Computed values

r²SCAN run on ZrNiAl-type ErAgSn finished: interband ε_2 averaged over 800–2500 nm = 20
r²SCAN run on orthorhombic Sr2GaSn3 [Pmm2, orthorhombic] finished: interband ε_2 averaged over 800–2500 nm = 21
r²SCAN run on orthorhombic Ag3In [Pmmn, orthorhombic] finished: interband ε_2 averaged over 800–2500 nm = 23
r²SCAN run on orthorhombic AgAu3Sn [Cmcm, orthorhombic] finished: interband ε_2 averaged over 800–2500 nm = 48
r²SCAN run on orthorhombic Ca4Pt3Ge [Pmm2, orthorhombic] finished: interband ε_2 averaged over 800–2500 nm = 20
r²SCAN run on orthorhombic ScRu [Imma, orthorhombic] finished: interband ε_2 averaged over 800–2500 nm = 36
r²SCAN run on CaPd8Zn4 [I4/mmm] finished: interband ε_2 averaged over 800–2500 nm = 33
r²SCAN run on monoclinic Rh4InSb3 [Pm, monoclinic] finished: interband ε_2 averaged over 800–2500 nm = 23
r²SCAN run on HoRhSi [Pnma] finished: interband ε_2 averaged over 800–2500 nm = 28
r²SCAN run on orthorhombic ThWB4 [Cmmm, orthorhombic] finished: interband ε_2 averaged over 800–2500 nm = 21
r²SCAN run on hexagonal LaRh6Ge3Si [P-6m2, hexagonal] finished: interband ε_2 averaged over 800–2500 nm = 32
r2SCAN+rVV10 run on La4IrTeS2 [P2/m] finished: interband ε_2 averaged over 800–2500 nm = 12
r²SCAN run on rhombohedral Sc4Ni2PdCu [R-3m, rhombohedral] finished: interband ε_2 averaged over 800–2500 nm = 16
r²SCAN run on rhombohedral LaMg2Au2Ge2 [R-3m, rhombohedral] finished: interband ε_2 averaged over 800–2500 nm = 14
r²SCAN run on tetragonal RhIrCu [P4/nmm, tetragonal] finished: interband ε_2 averaged over 800–2500 nm = 79
r²SCAN run on La2YPt4Ge3 [P-4m2] finished: interband ε_2 averaged over 800–2500 nm = 26
r²SCAN run on trigonal Sc6C2S [P-31m, trigonal] finished: interband ε_2 averaged over 800–2500 nm = 22
r²SCAN run on ZrTa4Ir5 [P4/mmm] finished: interband ε_2 averaged over 800–2500 nm = 16
r²SCAN run on tetragonal MgHf2Nb [P4/mmm, tetragonal] finished: interband ε_2 averaged over 800–2500 nm = 29
r²SCAN run on tetragonal Hf3Cu2 [I4/mmm, tetragonal] finished: interband ε_2 averaged over 800–2500 nm = 39
r²SCAN run on orthorhombic SrGa2AlGe [Imm2, orthorhombic] finished: interband ε_2 averaged over 800–2500 nm = 25
r2SCAN+rVV10 run on monoclinic PdSiTe4 [C2/m, monoclinic] finished: interband ε_2 averaged over 800–2500 nm = 28
r²SCAN run on monoclinic MgPd8Te2 [C2/m, monoclinic] finished: interband ε_2 averaged over 800–2500 nm = 42
r2SCAN+rVV10 run on monoclinic Y6SiTe3S2 [C2/m, monoclinic] finished: interband ε_2 averaged over 800–2500 nm = 11
r²SCAN run on LaHfB4 [P6/mmm] finished: interband ε_2 averaged over 800–2500 nm = 16
r²SCAN run on Sc2VRu5B2 [P4/mbm] finished: interband ε_2 averaged over 800–2500 nm = 34
r²SCAN run on monoclinic Ti2Ir3Zn2 [C2/m, monoclinic] finished: interband ε_2 averaged over 800–2500 nm = 23
r²SCAN run on monoclinic Y6C2O2N [C2/m, monoclinic] finished: interband ε_2 averaged over 800–2500 nm = 8.9
r²SCAN run on tetragonal Hf5SnGe2 [I4/mcm, tetragonal] finished: interband ε_2 averaged over 800–2500 nm = 29
r²SCAN run on tetragonal Nb2ZnIn [P4/mmm, tetragonal] finished: interband ε_2 averaged over 800–2500 nm = 33
r²SCAN run on RhIn3 [Pnma] finished: interband ε_2 averaged over 800–2500 nm = 32
r²SCAN run on LaPtP [P63/mmc] finished: interband ε_2 averaged over 800–2500 nm = 18